With DFT (r2SCAN), we obtain for Ga2Al5P4Sb3 [#160] a lattice parameter a of 4.074 Å and a length of lattice vector c of 70.18 Å.

With DFT (r2SCAN), we obtain for Nb_{Ga} in L12 Fe3Ga (site fraction 1/8) a lattice parameter a of 3.652 Å, a mean dopant–neighbour distance over the 12 closest atoms of 2.638 Å and a change in cell volume per atom of 1.066 %.